| Compound | Symmetry | System | Theory | Result |
|---|---|---|---|---|
| monoclinic K₂GeOS₂(20-1) slab | C2/m | - | DFT (r2SCAN) | specific surface energy 0.25 J/m^2 |
| columbite-type nickel metavanadate | - | - | r2SCAN+U | shear modulus G 75 GPa; Young's modulus of elasticity 196 GPa |
| monoclinic Ba₂CrO₅ | C2/m | - | DFT (r2SCAN) | heat of formation -2.63 eV atom⁻¹ |
| rhombohedral BaZn(CO₃)₂ | R-3 | - | r2SCAN+rVV10 | ρ 4.40 g/cm³; energy relative to the most stable decomposition products 28 meV per atom; cohesive energy 5.67 eV atom⁻¹ |
| tetragonal AgFe₂InTe₄ | I-42m | - | r2SCAN+rVV10 | shear modulus G 13 GPa; Young's modulus of elasticity 35 GPa |
| MnAl3 | I4/mmm | (213) surface | DFT (r2SCAN) | specific surface energy 1.21 J/m^2 |
| LiNi3O4 | C2/m | - | r2SCAN+U | shear modulus G 96 GPa; Young's modulus of elasticity 244 GPa |
| ScSbTe | Pnma | - | vdW-DF-cx | ρ 6.60 g/cm³; energy relative to the most stable decomposition products 0 meV per atom |